Within HSE06-D3(BJ) on r²SCAN+rVV10 geometries, a heterostructure of monolayer GaS on polar monolayer CuInP2S6 (√3×√3/1×1 supercell, twist angle 30°, polar layer strained to match, its polarization pointing toward GaS, which is on its Cu side) (remark: not checked against measurements) is found to have an electrostatic potential jump across the slab, top minus bottom vacuum of 0.584 V.